Computed values

| formula | system | theory | remark | charge state stable throughout the band gap of amorphous In$_{3}$GaZn$_{2}$O$_{8}$ [e] |
|---|---|---|---|---|
| W_In-H complex near the a-HfO$_{2}$/a-In$_{3}$GaZn$_{2}$O$_{8}$ interface | 1.3 Å into the amorphous In3GaZn2O8 from interface 1 | HSE06 | one site in one model; shallow levels aren't counted; includes a wider rearrangement of the stack; its depth differs with its charge | 4 |
| O vacancy near the amorphous Al$_{2}$O$_{3}$/amorphous In$_{3}$GaZn$_{2}$O$_{8}$ interface | 0.4 Å into the amorphous Al2O3 from interface 1, at a site bonded to 3 Al | HSE06 | one site in one model; shallow levels aren't counted; a lower structure may be missing | 2 |